{"formula": "Bi2Se3", "sg": "R-3c", "case": "(0001) surface, 9.7 Å film", "xc": "HSEsol", "computed band gap [eV]": 1.3, "experiment": "bulk Bi2Se3 (tetradymite, R-3m): band gap 0.27 eV (298 K)"}
{"formula": "BBe2F2FrO3", "sg": "R32", "case": "neutral O vacancy defect, simulation box of 36 atoms", "xc": "r²SCAN", "maximum host-atom displacement [Å]": 0.156}